Compound; Symmetry; Case; Theory; Remark; Result
substitutional Al at a top-layer Sc site of the Sc-terminated ScSi(010) surface; -; axes c < a < b; r2SCAN+rVV10 on rescaled rev-vdW-DF2 geometries; the same calculation in rev-vdW-DF2 missed its lab check on pure metals; substitution energy E_sub (Al on the Sc site, elemental solid reference states) 2.13 eV
atomic O adsorbed on bare θ-TaN(0001), ending in Ta; -; coverage 1.12 per nm²; RPBE; the surface is metastable, as it has a lower form; shortest O(adsorbate)-Ta(surface) bond length 2.06 Å
gas-phase reaction Sb(OEt)3 → Sb(OH)(OEt)2 + C2H4; -; -; transition-state theory on PBE0-D3(BJ); not checked against measurements; "log10[k∞(200 °C)/s⁻¹] -14.4; log10[k∞(300 °C)/s⁻¹] -9.5; log10[k∞(400 °C)/s⁻¹] -6.1"
Ta(NMe2)5 adsorbed on bare amorphous InGaZnO4; -; coverage 0.86 per nm², reacted: split into TaC8H24N4 (on Ga and O) and C2H6N (on Ga), 1 Ta-N bond opened; RPBE-D3//r2SCAN+rVV10; "not checked against measurements; one small patch, and a learned potential made the glass; other products may be lower"; reactive adsorption energy from the gas (negative if exothermic) -3.10 eV
Si(100)-(2×1), with one H on each dimer atom; -; "etch step H2O2(g) → H2O (near the surface, with no covalent bond to it) + O (on its neighbour Si and a further Si), with the surface's Si-Si parted (the first reaction of H2O2 near the Ge-Si back bond of (*Si)2(*SiH)GeH; Ge in place of the reacting Si atom), 1.18 nm² cell"; r2SCAN+rVV10; "this method missed its lab check on barriers; another bond may react more easily"; "barrier height measured from the adsorbed state 0.74 eV; transition-state energy relative to the separated reactants 0.45 eV; activation energy of the reverse reaction 5.41 eV; overall barrier (largest rise from any state to a later one) 0.74 eV"
an adlayer of atomic O on Rh(111); -; 1.01 nm² cell; harmonic free energies on r2SCAN+rVV10//rev-vdW-DF2; rough, and ignores reactions; "coverage in equilibrium with 10 Pa of O2 at 300 °C 13.9 per nm²; coverage in equilibrium with 10 Pa of O2 at 400 °C 11.9 per nm²"
Zr3AlN; Cmcm; crystal structure from r2SCAN, cell edges a, c, b in order of increasing length; LAK; -; average Fermi velocity 4.69 ×10⁵ m/s
the reaction MoO2(HBr)(NH2)* → MoO2(NH2)* + HBr* on Mo/N-terminated β-Mo2N(001); -; -; harmonic transition-state theory on rev-vdW-DF2; "this method missed its lab check on barriers; only an estimate, as no saddle converged; further bonds break past the saddle"; "base-10 logarithm of the forward reaction rate constant in s⁻¹ at 200 °C 10.9; base-10 logarithm of the forward reaction rate constant in s⁻¹ at 300 °C 11.2; base-10 logarithm of the forward reaction rate constant in s⁻¹ at 400 °C 11.5; common logarithm of the rate constant of the back reaction in s⁻¹ per site, at 300 °C and unit coverages 10.4"